Computed values

Q: What does optB86b-vdW on r2SCAN geometries give for V migration by the vacancy mechanism in Ni3Si [Pm-3m] (on Ni's site, paired with a vacancy of Ni) (remark: the same calculation in r2SCAN missed its lab check; an upper bound)?
A: The diffusion activation energy at constant vacancy concentration is 0.85 eV.